DFT results

Crystal; Space group; System; Method; Density of states within about 0.2 eV of the Fermi level [states/eV per atom]; Mean Fermi velocity [10⁵ m/s]; Shear modulus (Hill average) [GPa]; Young's modulus (Hill average) [GPa]; Elastic constant C11 [GPa]; Elastic constant C12 [GPa]
LiPdZn2; Fm-3m; at 5 GPa; GGA-PBEsol; 0.301; 10.64; 32.47; 89.76; 134.9; 123.3